Computed values

1. a-GaZnO (Ga:Zn = 2:1), O atom (neighbours Ga at 1.81 Å (which has 4 O), Ga at 1.86 Å (4 O), Zn at 1.91 Å (4 O)), pristine, quenched model 7, 1 eV broadening, energies calibrated against the measured ZnO peak: r2SCAN with a full core hole (remark: such values missed their lab check; a learned potential made the glass) O K-edge absorption onset at a cross section of 0.25 Mb 533.21 eV, centre of gravity of the oxygen K-edge X-ray absorption spectrum over 528–548 eV 538.65 eV, 1st peak energy in O K-XANES (of 2 peaks) 536.1 eV, energy of the 2nd of 2 peaks in the O K-edge XANES 539.8 eV
2. amorphous multicomponent oxide with In, Ga and Zn cations in a mole ratio of 1:3:6, O atom (neighbours Zn at 1.92 Å (which has 4 O), Zn at 1.92 Å (4 O), Zn at 1.96 Å (4 O), In at 2.15 Å (6 O); 2.64 Å from the defect) at an O vacancy (charge +2; the missing O was bonded to 1 Ga and 2 Zn; nearest metals Zn at 2.3 Å, Zn at 2.4 Å, Ga at 2.5 Å, Zn at 2.9 Å and Ga at 3.0 Å), 1 eV smearing, energy calibration from the experimental ZnO peak position: r2SCAN with a full core hole (remark: such values missed their lab check; a learned potential made the glass) O K-edge absorption onset at a cross section of 0.25 Mb 532.19 eV, centre of gravity of the oxygen K-edge X-ray absorption spectrum over 528–548 eV 538.69 eV, 1st peak energy in O K-XANES (of 3 peaks) 533.4 eV, energy of the 2nd of 3 peaks in the O K-edge XANES 536.4 eV, oxygen K-edge NEXAFS peak position (3rd peak out of 3) 539.3 eV
3. a-InGaZnO4 cooled at a rate of 270 × 10¹² K/s, O atom (neighbours Ga at 1.81 Å (which has 4 O), Zn at 1.95 Å (5 O), In at 2.14 Å (5 O)), pristine, quenched model 6, 1 eV broadening, energies calibrated against the measured ZnO peak: LAK with a full core hole on r2SCAN geometries (remark: such values missed their lab check; a learned potential made the glass) O K-edge absorption onset at a cross section of 0.25 Mb 531.75 eV, centre of gravity of the oxygen K-edge X-ray absorption spectrum over 528–548 eV 538.62 eV, 1st peak energy in O K-XANES (of 2 peaks) 533.6 eV, energy of the 2nd of 2 peaks in the O K-edge XANES 538.7 eV
4. amorphous In-Ga oxide (In:Ga = 1:1), O atom (neighbours In at 2.09 Å (which has 5 O), In at 2.10 Å (6 O), In at 2.16 Å (5 O)), defect-free, quenched sample 5, 1 eV broadening, energy scale calibrated to ZnO's measured peak: LAK with a full core hole on r2SCAN geometries (remark: such values missed their lab check; a learned potential made the glass) O K-edge absorption onset at a cross section of 0.25 Mb 531.03 eV, centre of gravity of the oxygen K-edge X-ray absorption spectrum over 528–548 eV 538.37 eV, 1st peak energy in O K-XANES (of 4 peaks) 532.2 eV, energy of the 2nd of 4 peaks in the O K-edge XANES 536.3 eV, oxygen K-edge NEXAFS peak position (3rd peak out of 4) 538.6 eV, position of the 4th of 4 absorption peaks at the O K edge 545.8 eV
5. a-GaZnO (Ga:Zn = 1:5), O atom (neighbours Zn at 1.87 Å (which has 4 O), Zn at 1.92 Å (5 O), Zn at 1.92 Å (4 O), Zn at 2.08 Å (5 O)), pristine, quenched model 4, 1 eV broadening, energies calibrated against the measured ZnO peak: r2SCAN with half a core hole (remark: such values missed their lab check; a learned potential made the glass) O K-edge absorption onset at a cross section of 0.25 Mb 532.29 eV, centre of gravity of the oxygen K-edge X-ray absorption spectrum over 528–548 eV 539.23 eV, 1st peak energy in O K-XANES (of 3 peaks) 535.4 eV, energy of the 2nd of 3 peaks in the O K-edge XANES 540.8 eV, oxygen K-edge NEXAFS peak position (3rd peak out of 3) 543.9 eV
6. a-InGaO (In:Ga = 3:1), O atom (neighbours In at 2.05 Å (which has 5 O), In at 2.08 Å (5 O), In at 2.12 Å (6 O)), pristine, quenched model 5, 1 eV broadening, energies calibrated against the measured ZnO peak: r2SCAN with half a core hole (remark: such values missed their lab check; a learned potential made the glass) O K-edge absorption onset at a cross section of 0.25 Mb 531.47 eV, centre of gravity of the oxygen K-edge X-ray absorption spectrum over 528–548 eV 538.48 eV, 1st peak energy in O K-XANES (of 4 peaks) 533.6 eV, energy of the 2nd of 4 peaks in the O K-edge XANES 536.3 eV, oxygen K-edge NEXAFS peak position (3rd peak out of 4) 540.5 eV, position of the 4th of 4 absorption peaks at the O K edge 546.0 eV
7. amorphous multicomponent oxide with In, Ga and Zn cations in a mole ratio of 1:4:1, O atom (neighbours Ga at 1.85 Å (which has 4 O), Ga at 1.86 Å (4 O), Ga at 1.97 Å (5 O)), pristine, quenched model 2, 1 eV broadening, energies calibrated against the measured ZnO peak: LAK with a full core hole on r2SCAN geometries (remark: such values missed their lab check; a learned potential made the glass) O K-edge absorption onset at a cross section of 0.25 Mb 532.18 eV, centre of gravity of the oxygen K-edge X-ray absorption spectrum over 528–548 eV 538.96 eV, 1st peak energy in O K-XANES (of 3 peaks) 534.9 eV, energy of the 2nd of 3 peaks in the O K-edge XANES 539.0 eV, oxygen K-edge NEXAFS peak position (3rd peak out of 3) 541.3 eV
8. amorphous multicomponent oxide with In, Ga and Zn cations in a mole ratio of 3:2:1, O atom (neighbours Ga at 1.85 Å (which has 4 O), Zn at 1.92 Å (5 O), In at 2.39 Å (5 O), In at 2.43 Å (6 O)), pristine, quenched model 8, 1 eV broadening, energies calibrated against the measured ZnO peak: LAK with a full core hole on r2SCAN geometries (remark: such values missed their lab check; a learned potential made the glass) O K-edge absorption onset at a cross section of 0.25 Mb 531.77 eV, centre of gravity of the oxygen K-edge X-ray absorption spectrum over 528–548 eV 538.53 eV, 1st peak energy in O K-XANES (of 3 peaks) 533.5 eV, energy of the 2nd of 3 peaks in the O K-edge XANES 535.9 eV, oxygen K-edge NEXAFS peak position (3rd peak out of 3) 538.1 eV
9. a-GaZnO (Ga:Zn = 1:2), O atom (neighbours Ga at 1.86 Å (which has 4 O), Zn at 1.95 Å (4 O), Zn at 1.97 Å (4 O), Zn at 2.20 Å (4 O)), pristine, quenched model 2, 1 eV broadening, energies calibrated against the measured ZnO peak: r2SCAN with half a core hole (remark: such values missed their lab check; a learned potential made the glass) O K-edge absorption onset at a cross section of 0.25 Mb 532.41 eV, centre of gravity of the oxygen K-edge X-ray absorption spectrum over 528–548 eV 539.29 eV, 1st peak energy in O K-XANES (of 3 peaks) 534.6 eV, energy of the 2nd of 3 peaks in the O K-edge XANES 536.4 eV, oxygen K-edge NEXAFS peak position (3rd peak out of 3) 544.3 eV
10. amorphous In-Ga-Zn oxide (In:Ga:Zn = 2:1:3), O atom (neighbours Zn at 1.85 Å (which has 3 O), Zn at 1.93 Å (4 O), In at 2.07 Å (5 O); 3.37 Å from the defect) at an O vacancy (charge +2; the missing O was bonded to 1 Ga and 3 Zn; nearest metals Zn at 2.3 Å, Zn at 2.4 Å, Zn at 2.6 Å, Ga at 3.0 Å and Zn at 3.4 Å), 1 eV broadening, energy scale calibrated to ZnO's measured peak: r2SCAN with a full core hole (remark: such values missed their lab check; a learned potential made the glass) O K-edge absorption onset at a cross section of 0.25 Mb 531.71 eV, centre of gravity of the oxygen K-edge X-ray absorption spectrum over 528–548 eV 538.31 eV, 1st peak energy in O K-XANES (of 4 peaks) 532.9 eV, energy of the 2nd of 4 peaks in the O K-edge XANES 534.7 eV, oxygen K-edge NEXAFS peak position (3rd peak out of 4) 537.4 eV, position of the 4th of 4 absorption peaks at the O K edge 541.4 eV
11. amorphous multicomponent oxide with In, Ga and Zn cations in a mole ratio of 2:3:1, O atom (neighbours Ga at 1.85 Å (which has 5 O), Ga at 1.87 Å (5 O), In at 2.21 Å (5 O)), pristine, quenched model 8, 1 eV broadening, energies calibrated against the measured ZnO peak: r2SCAN with half a core hole (remark: such values missed their lab check; a learned potential made the glass) O K-edge absorption onset at a cross section of 0.25 Mb 532.20 eV, centre of gravity of the oxygen K-edge X-ray absorption spectrum over 528–548 eV 539.12 eV, 1st peak energy in O K-XANES (of 3 peaks) 534.4 eV, energy of the 2nd of 3 peaks in the O K-edge XANES 539.4 eV, oxygen K-edge NEXAFS peak position (3rd peak out of 3) 545.4 eV
12. amorphous multicomponent oxide with In, Ga and Zn cations in a mole ratio of 5:1:3, O atom (neighbours Zn at 2.02 Å (which has 5 O), In at 2.03 Å (5 O), In at 2.05 Å (6 O)), pristine, quenched model 5, 1 eV broadening, energies calibrated against the measured ZnO peak: r2SCAN with half a core hole (remark: such values missed their lab check; a learned potential made the glass) O K-edge absorption onset at a cross section of 0.25 Mb 531.28 eV, centre of gravity of the oxygen K-edge X-ray absorption spectrum over 528–548 eV 538.36 eV, 1st peak energy in O K-XANES (of 3 peaks) 533.2 eV, energy of the 2nd of 3 peaks in the O K-edge XANES 536.5 eV, oxygen K-edge NEXAFS peak position (3rd peak out of 3) 539.2 eV